Simulation summary

[r²SCAN] (100) Mn2Al2O7 surface (P2/m, No. 10) (remark: may be polar): E_surf = 1.11 J/m^2
[r²SCAN] (001) Ti3Ir8Ga surface (P4/mmm, No. 123): E_surf = 2.65 J/m^2
[r²SCAN] TaNb4Fe4Si4 (I4/m), (310) surface: E_surf = 2.67 J/m^2
[r²SCAN] Ba2Mn2O5 (C2), (11-3) surface (remark: may be polar): E_surf = 1.03 J/m^2